DFT results

r2SCAN+rVV10 predicts that P63/mmc Ru(0001) on R-3m Bi2Se3(0001) (remark: this method failed a lab check: work of separation) has an ideal work of separation of 1.52 J/m².
r2SCAN+rVV10 gives the rock-salt HoAs(100)/cubic CoSi$_2$(110) interface an ideal work of separation of 1.75 J/m², a shortest interatomic distance across the interface of 2.48 Å and a work function of the film minus that of the substrate of -1.02 eV.
r2SCAN+rVV10 gives the cubic SrMg(100)/cubic TiN(100) interface, coincidence cell 2 an ideal work of separation of 1.29 J/m², a shortest interatomic distance across the interface of 2.07 Å and a work function of the film minus that of the substrate of 0.590 eV.
r2SCAN+rVV10 gives the hexagonal AcCl$_3$(10$\bar{1}$0)/rhombohedral Al$_2$O$_3$(01$\bar{1}$2) interface an ideal work of separation of 0.814 J/m², a shortest interatomic distance across the interface of 2.32 Å and an interface dipole potential of 0.734 eV.
r2SCAN+rVV10 gives P42/nmc HfO2(100) on Fd-3m ZnRh2O4(110) an ideal work of separation of 2.94 J/m², a shortest interatomic distance across the interface of 1.93 Å and an interface dipole potential of -2.05 eV.
r2SCAN+rVV10 gives the trigonal GaPO$_4$(10$\bar{1}$2)/orthorhombic BeSiN$_2$(010) interface an ideal work of separation of 1.77 J/m², a shortest interatomic distance across the interface of 1.65 Å and an interface dipole potential of 1.72 eV.
r2SCAN+rVV10 gives Pnma NdBO3(011) on C2/m Ga2O3(100) an ideal work of separation of 0.931 J/m², a shortest interatomic distance across the interface of 1.96 Å and an interface dipole potential of -1.59 eV.
r2SCAN+rVV10 predicts that Fm-3m Li2Te(110) on Pnma CaSnO3(001) has an ideal work of separation of 1.04 J/m², a shortest interatomic distance across the interface of 1.82 Å and an interface dipole potential of -0.000257 eV.
r2SCAN+rVV10 gives Fm-3m Au(100) on Immm Na2PtO2(011), fit 4 (remark: this method failed a lab check: work of separation) an ideal work of separation of 0.840 J/m².
r2SCAN+rVV10 gives Fm-3m BaO(100) on F-43m GaP(110), fit 2 an ideal work of separation of 0.640 J/m², a shortest interatomic distance across the interface of 1.85 Å and an interface dipole potential of -2.60 eV.
r2SCAN+rVV10 predicts that the bcc Li(100)/cubic LuRh$_2$(100) interface, coincidence cell 3 has an ideal work of separation of 2.42 J/m², a shortest interatomic distance across the interface of 2.57 Å and a work function of the film minus that of the substrate of -1.41 eV.
r2SCAN+rVV10 predicts that Cr(110) in contact with Ti-terminated Ti$_2$AlC(0001) (211 MAX structure) has an ideal work of separation of 4.32 J/m² and an equilibrium interfacial distance d$_0$ of 2.42 Å.
r2SCAN+rVV10 gives the tetragonal YSi$_2$(001)/monoclinic La$_2$Si$_2$O$_7$(001) interface (remark: this method failed a lab check: work of separation) an ideal work of separation of 0.757 J/m².
r2SCAN+rVV10 predicts that P42/mnm FeF2(001) on I4/mmm Na2HgO2(001), fit 2 has an ideal work of separation of 1.25 J/m², a shortest interatomic distance across the interface of 1.92 Å and an interface dipole potential of 2.32 eV.
r2SCAN+rVV10 predicts that Im-3m W(110) on Ibam SiSe2(110) (remark: this method failed a lab check: work of separation) has an ideal work of separation of 1.33 J/m².
r2SCAN+rVV10 gives the rhombohedral PdCoO$_2$(01$\bar{1}$2)/hexagonal Ru$_2$B$_3$(10$\bar{1}$0) interface an ideal work of separation of 3.10 J/m², a shortest interatomic distance across the interface of 1.44 Å and a work function of the film minus that of the substrate of -0.0978 eV.
r2SCAN+rVV10 gives the cubic Ca(111)/fcc Cu(111) interface an ideal work of separation of 2.32 J/m², a shortest interatomic distance across the interface of 2.71 Å and a work function of the film minus that of the substrate of -1.74 eV.
r2SCAN+rVV10 gives the orthorhombic SrZrO$_3$(010)/trigonal BaMg$_2$Sb$_2$(0001) interface an ideal work of separation of 1.25 J/m², a shortest interatomic distance across the interface of 1.95 Å and an interface dipole potential of -2.73 eV.
r2SCAN+rVV10 predicts that the orthorhombic NiSi(001)/orthorhombic Bi$_2$GeO$_5$(110) interface (remark: this method failed a lab check: work of separation) has an ideal work of separation of 1.94 J/m².
r2SCAN+rVV10 predicts that the rhombohedral PtTe(0001)/cubic RbH(110) interface (remark: this method failed a lab check: work of separation) has an ideal work of separation of 0.290 J/m².
r2SCAN+rVV10 predicts that P63/mmc TiSe(10-10) on I4/mmm Bi2O2Te(112) (remark: this method failed a lab check: work of separation) has an ideal work of separation of 0.767 J/m².
r2SCAN+rVV10 predicts that the monoclinic HfTe$_3$(001)/β-Mo$_2$N(001) interface has an ideal work of separation of 1.65 J/m², a shortest interatomic distance across the interface of 2.79 Å and a work function of the film minus that of the substrate of 1.09 eV.
r2SCAN+rVV10 gives the α-MoB(001)/fcc Ni(100) interface an ideal work of separation of 5.19 J/m², a shortest interatomic distance across the interface of 1.99 Å and a work function of the film minus that of the substrate of -0.376 eV.
r2SCAN+rVV10 predicts that the fcc Au(111)/cubic BeSe(110) interface (remark: this method failed a lab check: work of separation) has an ideal work of separation of 0.780 J/m².